Formula & Method & Remark & Activation energy for migration of the Mo–vacancy pair on Ru sites along [1-100] [eV] & Activation energy for migration of the Mo–vacancy pair on Ru sites along [11-2-3] [eV] \\
\hline
Mo grain-boundary diffusion in the (11-22)[1-100] symmetric tilt GB of HCP Ru & RPBE & the same calculation in r2SCAN missed its lab check & 1.90 & 1.25 \\